At the PET-OMAD-S (machine-learned potential) level, the (010) surface of V2TaMoC4 (C2/m) (4.5 Å film) shows a surface energy of 3.2 J/m².
According to PBEsol, cementite-type Pd₃P (010) (d_slab = 3.7 Å) has a surface energy of 1.6 J/m².